With DFT (r2SCAN), we obtain for tetragonal FePd9Ti2 in P4/mmm, No. 123 a theoretical bandgap of 0.00 eV.